Computed values

1. clean β-Ga2O3 (010) surface, ordered monolayer of the phosphonic acid C4H11O3P (R-PO(OH)2 → RPO3H* + H*, R = butyl, H* on a surface anion), 1.46 molecules/nm², 1 per cell: r2SCAN+rVV10 on rev-vdW-DF2 geometries (remark: this kind of calculation missed its lab check; such changes were mostly too negative; protons moved, so the layer isn't quite the equation's product) change in work function after coating, taken as the vacuum-level step with band bending neglected -0.44 eV
2. bare tetragonal SrTiO3(001), SrO-ended, ordered monolayer of the phosphonic acid C4H11O3P (R-PO(OH)2 → RPO3H* + H*, R = butyl, H* on a surface anion), 3.3 molecules per nm², 1 per cell: r2SCAN+rVV10 on rev-vdW-DF2 geometries (remark: this kind of calculation missed its lab check; such changes were mostly too negative; protons moved, so the layer isn't quite the equation's product) change in work function after coating, taken as the vacuum-level step with band bending neglected 2.94 eV
3. bare Nb(110) surface, ordered monolayer of the phosphonic acid C12H27O3P (R-PO(OH)2 → RPO3H* + ½ H2, R = dodecyl), 5.21 molecules/nm², 2 per cell: r2SCAN+rVV10 on rev-vdW-DF2 geometries (remark: this kind of calculation missed its lab check; such changes were mostly too negative) ΔΦ -2.58 eV
4. bare AlN(10-10), ordered monolayer of the phosphonic acid C12H27O3P (R-PO(OH)2 → RPO3H* + H*, R = dodecyl, H* on a surface anion), 3.24 molecules per nm², 1 per cell: optB88-vdW on rev-vdW-DF2 geometries (remark: this kind of calculation missed its lab check; such changes were mostly too negative; protons moved, so the layer isn't quite the equation's product) change in work function after coating, taken as the vacuum-level step with band bending neglected 0.64 eV
5. bare wurtzite ZnO(10-10), ordered monolayer of the thiol C6H6S (R-SH → RS* + H*, R = phenyl, H* on a surface anion), 2.39 molecules per nm², 2 per cell: BEEF-vdW on rev-vdW-DF2 geometries (remark: this kind of calculation missed its lab check; such changes were mostly too negative) change in work function after coating, taken as the vacuum-level step with band bending neglected -0.35 eV
6. clean alpha-Al2O3 (0001), ordered monolayer of the carboxylic acid C7HF5O2 (R-COOH → RCOO* + H*, R = pentafluorophenyl, H* on a surface anion), 2.04 molecules/nm², 2 per cell: BEEF-vdW on rev-vdW-DF2 geometries (remark: this kind of calculation missed its lab check; such changes were mostly too negative; a surface atom has sunk, which raises the work function, and another form may be as low) change in work function after coating, taken as the vacuum-level step with band bending neglected 0.24 eV
7. bare RuAl(110), ordered monolayer of the amine C12H27N (R-NH2 → RNH2*, R = dodecyl), 3.19 molecules per nm², 2 per cell: optB88-vdW on rev-vdW-DF2 geometries (remark: this kind of calculation missed its lab check; r2SCAN+rVV10's magnetism here may be an artefact; such changes were mostly too negative; noisy by about 0.05 eV) ΔΦ -2.31 eV
8. bare Co(0001), ordered monolayer of the alcohol C12H26O (R-OH → RO* + ½ H2, R = dodecyl), 3.81 molecules per nm², 1 per cell: r2SCAN+rVV10 on rev-vdW-DF2 geometries (remark: this kind of calculation missed its lab check; such changes were mostly too negative) ΔΦ -1.91 eV